| Compound | Symmetry | Theory | Result | expt. |
|---|---|---|---|---|
| InSbO₄ | P4/m | GGA-PBEsol | ⟨γ⟩_Wulff 0.58 J/m^2; area fraction of the dominant facet family in the Wulff shape 66 %; particle flatness (Wulff model) 1; elongation of the Wulff shape 2.39; Wadell sphericity of the Wulff polyhedron 0.82; formation energy of a 5-nanometer particle -1.393 eV per atom | - |
| GeS₂ | Fd3̄m | HSE | calculated bandgap energy 1.1 eV | GeS2 (phase not stated): band gap 3.4 eV |